Calculated properties

crystal, symmetry, case, functional, remark, result
Al(CH3) on Al/Co-terminated CoAl(110) at an Al(CH3) precoverage of 7.7 per nm², -, simulation cell of 0.91 nm² in the surface plane, r²SCAN+rVV10//rev-vdW-DF2, the same calculation in rev-vdW-DF2 missed its lab check on clean surfaces; the slab's lower magnetic state isn't used, "formation energy referenced to solid Al and gas-phase CH4 and H2 -0.16 eV; change in adsorbate binding energy from the clean surface (positive = weakened, negative = strengthened) 0.85 eV"
O_i near the a-HfO2/a-In2O3 interface, -, "d = 1.4 Å from interface 1 (a-In2O3 side), In_2O_1 neighbour shell at q = +2, In_4 at q = -2, E_F = E_V of a-In2O3, O2 molecule reservoir", HSE06, one site in one model; not converged with the cell's size; not checked against measurements, defect formation energy in charge state -1 3.13 eV; defect formation energy in charge state -2 4.27 eV
V_C near the polar-face nitrided SiO2–4H-SiC interface, -, "3.8 Å into the 4H-SiC from interface 1, the Si face, (0001), of 4H-SiC against nitrided SiO2, at a site bonded to 4 Si, Fermi level at the VBM of 4H-SiC, against graphite", HSE06, one site in one model; not checked against measurements, defect formation energy in charge state +2 1.73 eV; defect formation energy in charge state +1 3.17 eV; defect formation energy in charge state 0 4.76 eV; defect formation energy in charge state -1 7.43 eV; defect formation energy in charge state -2 9.92 eV
SiH2CH3 adsorbate on Si-terminated Mo3Si(110) bearing 17.7 F atoms nm⁻², -, simulation cell of 1.35 nm² in the surface plane, rev-vdW-DF2, "this method missed its lab check on clean surfaces; the surface itself rearranges; the layer rearranges into a higher form than its reference, and a lower one may exist; an adsorbed state may be short-lived", "formation energy relative to CH4(g), SiH4(g) and H2(g) 1.47 eV; change in adsorbate binding energy from the clean surface (positive = weakened, negative = strengthened) 2.55 eV"
OH(ads) on Rh(211) with an initial EtCp coverage of 1.7 per nm², -, simulation cell of 1.78 nm² in the surface plane, rev-vdW-DF2, this method missed its lab check on clean surfaces, "E_f (vs. H2O(g), H2(g)) -0.57 eV"
CH3C(CH)(CH2)NH2 adsorbed on Pt(111), -, -, r²SCAN+rVV10//rev-vdW-DF2, the same calculation in rev-vdW-DF2 missed its lab check, "formation energy relative to CH4(g), NH3(g) and H2(g) 2.78 eV"
an O vacancy in amorphous In-Si-Zn oxide (In:Si:Zn = 3:1:2), -, "mean over 3 sites with 2 In + 2 Zn around the O site, Fermi level at the conduction band minimum, against ½O2", HSE06, "a learned potential made the glass; not checked against measurements; some of its traps are shallow in r2SCAN, and may ionise in a larger cell", formation energy in charge state 0 3.36 eV
Al(CH3CH(CH2)CH3) adsorbed on Al-terminated D023-ZrAl3(110), -, -, RPBE//rev-vdW-DF2, the same calculation in rev-vdW-DF2 missed its lab check, formation energy referenced to solid Al and gas-phase CH4 and H2 2.98 eV
OH adsorbed on Si-terminated IrSi(011) (axes b < a < c) precovered with 5.1 OH per nm², -, simulation cell of 1.57 nm² in the surface plane, rev-vdW-DF2, "this method missed its lab check on clean surfaces; the layer rearranges into a higher form than its reference, and a lower one may exist", "E_f (vs. H2O(g), H2(g)) -0.07 eV; change in adsorbate binding energy from the clean surface (positive = weakened, negative = strengthened) 1.18 eV"
Cl interstitial defect in a low-density amorphous InGaZnO4 network (4.75 g cm⁻³), -, "at a site where it rests at charge -1 as a chloride ion, with Cl bonded to Zn at 2.25 Å, Fermi level at the conduction band minimum, against ½Cl2", HSE06 (relaxed in HSE06), a learned potential made the glass; not checked against measurements; one site in one model, formation energy in charge state -1 -1.88 eV
Sn on Si's site near the interface of SiO2 on Si0.75Ge0.25(001) strained to Si, -, "1.1 Å into the amorphous SiO2 from interface 1, at a site bonded to 4 O, Fermi level at the VBM of Si0.75Ge0.25, against grey Sn and Si", r2SCAN, one site in one model; not checked against measurements, defect formation energy in charge state 0 4.11 eV; defect formation energy in charge state -1 5.61 eV; defect formation energy in charge state -2 5.95 eV
surface-bound SiBr on silicon-terminated Mo5Si3(110), -, -, r²SCAN+rVV10//rev-vdW-DF2, the same calculation in rev-vdW-DF2 missed its lab check, "formation energy relative to SiH4(g), HBr(g) and H2(g) -1.55 eV"
Cl on O's site in amorphous Ga-Zn oxide (Ga:Zn = 1:2), -, "mean over sites, Fermi level at the conduction band minimum, against ½Cl2 and ½O2", r2SCAN, a learned potential made the glass; not checked against measurements, formation energy in charge state +1 1.50 eV
interstitial H near the interface of HfO2 on Ga-terminated GaAs(001), -, "4.4 Å into the amorphous HfO2 from interface 2, the lower cation-terminated (001) face of GaAs against HfO2, bonded to 1 O at charge +1, bonded to 2 Hf at charge -1, Fermi level at the VBM of GaAs, against H2 molecules", HISS, one site in one model; includes a wider rearrangement of the stack; not checked against measurements, defect formation energy in charge state +1 -2.20 eV
a Ge vacancy near the interface of SiO2 on Ge(001), -, "7.7 Å into the Ge from interface 1, at a site bonded to 4 Ge, Fermi level at the VBM of Ge, against Ge", HISS, one site in one model; not converged with the cell's size; not checked against measurements, defect formation energy in charge state +1 3.99 eV; defect formation energy in charge state 0 3.95 eV; defect formation energy in charge state -1 4.07 eV; defect formation energy in charge state -2 4.50 eV; defect formation energy in charge state -3 5.30 eV
interstitial Si near the interface of SiO2 on Si3N4, -, "6.6 Å into the amorphous Si3N4 from interface 2, bonded to 4 N at charge +4, bonded to 1 H + 2 N + 1 Si at charge -2, Fermi level at the VBM of amorphous Si3N4, against Si", HSE06, one site in one model; includes a wider rearrangement of the stack; its rebonding leaves an atom further out short of a bond; the defect moves or rebonds away from this site; not converged with the cell's size; not checked against measurements, defect formation energy in charge state +4 -5.41 eV
oxygen vacancy (V_O) in the vicinity of the Al2O3/In0.5Ga0.5As(110) interface, -, "4.2 Å into the amorphous Al2O3 from interface 2, the lower (110) face of In0.5Ga0.5As against Al2O3, at a site bonded to 3 Al, Fermi level at the VBM of In0.5Ga0.5As, against O2 molecules", HSE06, one site in one model; not checked against measurements, defect formation energy in charge state +1 6.05 eV; defect formation energy in charge state 0 6.47 eV
SiH3SiHSiH3 adsorbed on Si-terminated CoSi2(111) precovered with 5.4 Co per nm², -, 1.12 nm² cell, RPBE//rev-vdW-DF2, the same calculation in rev-vdW-DF2 missed its lab check on clean surfaces; an adsorbed state may be short-lived, "E_f (vs. SiH4(g), H2(g)) -2.22 eV"
AlH2(N(CH3)3) adsorbed at the Al/Ru-terminated (110) face of RuAl, -, -, rev-vdW-DF2, this method missed its lab check, "E_form using solid Al and CH4, NH3 and H2 gases as references -0.78 eV"
HfH(NH) on the mixed hafnium/nitrogen-terminated HfN (100) surface, -, -, RPBE//rev-vdW-DF2, the same calculation in rev-vdW-DF2 missed its lab check, formation energy referenced to solid Hf and gas-phase NH3 and H2 -0.54 eV
CH2CH2I adsorbed on Mo(110) precovered with 1.8 CH2CHCHCH2 per nm², -, 1.12 nm² cell, r²SCAN+rVV10//rev-vdW-DF2, the same calculation in rev-vdW-DF2 missed its lab check on clean surfaces; an adsorbed state may be short-lived; the layer has a lower arrangement that the search missed, "formation energy relative to CH4(g), HI(g) and H2(g) 0.29 eV"
an O vacancy near the interface of GeO2 on Ge(110), -, "4.4 Å into the amorphous GeO2 from interface 1, at a site bonded to 2 Ge, Fermi level at the VBM of Ge, against O2 molecules", r2SCAN, one site in one model; not checked against measurements, defect formation energy in charge state +2 4.44 eV; defect formation energy in charge state +1 4.31 eV; defect formation energy in charge state 0 3.01 eV
an O vacancy near the interface of orthorhombic HfO2(100) on amorphous SiO2, -, "5.7 Å into the orthorhombic HfO2 from interface 2, at a site bonded to 3 Hf, Fermi level at the VBM of orthorhombic HfO2, against O2 molecules", HISS, one site in one model; not checked against measurements, defect formation energy in charge state +1 2.29 eV; defect formation energy in charge state 0 7.05 eV; defect formation energy in charge state -1 13.18 eV; defect formation energy in charge state -2 19.26 eV
Cl on O's site in amorphous In-Ga-Zn oxide (In:Ga:Zn = 5:1:3), -, "at an O site originally bonded to Zn at 2.10 Å, In at 2.10 Å, In at 2.12 Å, In at 2.33 Å, Fermi level at the conduction band minimum, against ½Cl2 and ½O2", DD-PBE0, a learned potential made the glass; not checked against measurements; one site in one model; includes a lasting rearrangement of the glass, formation energy in charge state +1 1.50 eV
Ir(CH2CHCH2)(CH2CHCH) adsorbed on the Ir (100) facet, -, -, optB88-vdW//rev-vdW-DF2, the same calculation in rev-vdW-DF2 missed its lab check, formation energy referenced to solid Ir and gas-phase CH4 and H2 3.81 eV
interstitial O near the interface of amorphous Al2O3 on amorphous In3GaZn2O8, -, "2.6 Å into the amorphous In3GaZn2O8 from interface 2, bonded to 1 O + 1 Zn at charge +1, bonded to 1 Ga + 1 In + 1 Zn at charge -2, Fermi level at the VBM of amorphous In3GaZn2O8, against O2 molecules", HSE06, one site in one model; not converged with the cell's size; not checked against measurements, defect formation energy in charge state +1 -0.08 eV
vacant O site near the amorphous HfO2/monolayer MoS2 interface, -, "depth 4.3 Å in a-HfO2 from interface 2, 4-fold Hf-coordinated site, E_F = E_V(1L-MoS2), O2 molecule as reference", HISS, one site in one model; includes a wider rearrangement of the stack; not converged with the cell's size; a lower structure may be missing; not checked against measurements, defect formation energy in charge state +2 -0.91 eV
cubic Al, "Fm-3m, cubic", neutral monovacancy (V_Al), RPBE on r²SCAN geometries, not checked against measurements, E_form 0.55 eV
O-site N near the a-SiO2/a-InGaZnO4 interface, -, "3.0 Å into the amorphous InGaZnO4 from interface 1, at a site bonded to 1 Ga + 1 In + 2 Zn, Fermi level at the VBM of amorphous InGaZnO4, against N2 molecules and O2 molecules", HSE06, one site in one model; includes a wider rearrangement of the stack; its depth differs with its charge; not checked against measurements, defect formation energy in charge state +1 2.34 eV
Al2O3/Si(001) interface with a nearby oxygen vacancy, -, "0.5 Å into the amorphous Al2O3 from interface 2, the lower (001) face of Si against Al2O3, at a site bonded to 1 Al + 1 Si, Fermi level at the VBM of Si, against O2 molecules", HISS, one site in one model; includes a wider rearrangement of the stack; not checked against measurements, defect formation energy in charge state +1 5.94 eV
SiO2/Si(111) interface with a nearby oxygen vacancy, -, "2.4 Å into the a-SiO2 layer from interface 1, bonded to 2 Si, E_F at E_V(Si), reference: O2 molecules", r2SCAN, one site in one model; its rebonding leaves an atom further out short of a bond; not checked against measurements, defect formation energy in charge state +2 6.62 eV
V_O in amorphous In-Ga-Sn-O (In:Ga:Sn = 4:1:1 at. ratio), -, "averaged over sites, Fermi level at E_C, chemical potential from ½O2", HSE06, "a learned potential made the glass; not checked against measurements; some of its traps are shallow in r2SCAN, and may ionise in a larger cell", formation energy in charge state 0 3.36 eV